First-principles data

- N_O defect near the interface between amorphous HfO<sub>2</sub> and the amorphous In<sub>2</sub>O<sub>3</sub> beneath it, 2.3 Å from interface 1 on the amorphous In<sub>2</sub>O<sub>3</sub> side: HSE06 (remark: one site in one model; the glass itself may hold the carrier; includes a wider rearrangement of the stack; an unsure charge correction; its depth differs with its charge; this method missed its lab check) thermodynamic charge-state transition energy (+7/+5) measured from the valence band top of amorphous In<sub>2</sub>O<sub>3</sub> 1.10 eV